{"formula": "α-Ga2O3 (R-3c) containing 2.6×10²¹ cm⁻³ substitutional Ce on Ga sites (6.25% site fraction)", "case": "regularly spaced neutral dopants, constrained to the pristine r2SCAN cell, no SO coupling", "xc": "LAK on r2SCAN geometries", "remark": "the same calculation in HSE06 missed its lab check; dopant states pin the Fermi level, so the carrier count is an estimate", "optical effective mass of the undoped host in the rigid-band approximation at the same electron concentration [m_0]": 0.285, "bare plasma energy for the same number of electrons in the rigid bands of the undoped host [eV]": 0.501}
{"formula": "Mg-substituted AlP (F-43m, 3.12% Mg occupancy on the Al site, 7.6×10²⁰ cm⁻³)", "case": "regularly spaced neutral dopants, constrained to the pristine r2SCAN cell, no SO coupling", "xc": "TASK on r2SCAN geometries", "remark": "the same calculation in HSE06 missed its lab check", "optical m* (undoped host, RBA, same hole density p) [m_0]": 0.631, "bare plasma energy for the same number of holes in the rigid bands of the undoped host [eV]": 1.29}